We ran rev-vdW-DF2 on Bi4O4Se3 (#38) and found that its enthalpy of formation is -0.93 eV/atom.
We ran r²SCAN on CoRu3 (#59) and found that its enthalpy of formation is 0.13 eV/atom.
When Ag2HgGeSeS3 (Pmn21) is calculated with r²SCAN, the enthalpy of formation is -0.28 eV/atom.
When La2NiO4 (Cmce) is calculated with r²SCAN+U, the enthalpy of formation is -3.04 eV/atom.
We ran r²SCAN on Hf5Zr2N2 (#12) and found that its enthalpy of formation is -0.84 eV/atom.
When VRh4Pt4 (#139) is calculated with r²SCAN, the enthalpy of formation is -0.31 eV/atom.
We ran r²SCAN+rVV10 on Rb2BaBr4 (#122) and found that its enthalpy of formation is -2.23 eV/atom.
We ran r²SCAN+rVV10 on Pb2Te3 (#15) and found that its enthalpy of formation is -0.31 eV/atom.
When Sr2MnMoO6 (#139) is calculated with r²SCAN, the enthalpy of formation is -2.66 eV/atom.
When Ca6SnO8 (#225) is calculated with r²SCAN, the enthalpy of formation is -2.98 eV/atom.
When MgHf4N5 (#87) is calculated with r²SCAN, the enthalpy of formation is -1.86 eV/atom.
When CdZn4Se5 (#82) is calculated with r²SCAN+rVV10, the enthalpy of formation is -0.80 eV/atom.
When Li2Tl2GeTe4 (#72) is calculated with HSEsol, the enthalpy of formation is -0.51 eV/atom.
We ran r²SCAN+rVV10 on Ga3PSe3 (#160) and found that its enthalpy of formation is -0.60 eV/atom.
We ran vdW-DF-cx on Sb2TeS2 (R3m) and found that its enthalpy of formation is -0.23 eV/atom.
We ran r²SCAN on Fe5B2 (#65) and found that its enthalpy of formation is -0.19 eV/atom.
We ran B3LYP on Mg2CdTeSe2 (#36) and found that its enthalpy of formation is -1.22 eV/atom.
We ran r²SCAN on Sr3Al3N5 (P-1) and found that its enthalpy of formation is -1.29 eV/atom.
We ran r²SCAN on Sc4MgIn3 (#51) and found that its enthalpy of formation is -0.45 eV/atom.
When Na4Cu3FeO8 (#10) is calculated with r²SCAN+U, the enthalpy of formation is -1.28 eV/atom.
We ran HSE on BeAl2SiN4 (I-4) and found that its enthalpy of formation is -1.37 eV/atom.
When Sc3Mg4Al (#139) is calculated with r²SCAN, the enthalpy of formation is -0.05 eV/atom.
When Ti6CrRh5 (Cmmm) is calculated with r²SCAN, the enthalpy of formation is -0.70 eV/atom.
We ran HSE on SnF2 (#92) and found that its enthalpy of formation is -2.29 eV/atom. Measurements on SnF2 (monoclinic, C2/c) find a formation enthalpy of -649 kJ/mol.
When La3InTe2 (Immm) is calculated with r²SCAN, the enthalpy of formation is -1.44 eV/atom.
When Ca3Ta6O11 (P-3m1) is calculated with r²SCAN+rVV10, the enthalpy of formation is -2.79 eV/atom.
We ran r²SCAN on Sr2La2O5 (Cmcm) and found that its enthalpy of formation is -3.31 eV/atom.
When ZrNb2N2 (#166) is calculated with r²SCAN, the enthalpy of formation is -1.30 eV/atom.
When In2GeS (I-42d) is calculated with r²SCAN, the enthalpy of formation is -0.35 eV/atom.
We ran r²SCAN on La4Pt3Ag (#25) and found that its enthalpy of formation is -1.02 eV/atom.
We ran r²SCAN on TiTa5C3 (#12) and found that its enthalpy of formation is -0.60 eV/atom.
We ran r²SCAN on Y2Tc2C3 (#12) and found that its enthalpy of formation is -0.45 eV/atom.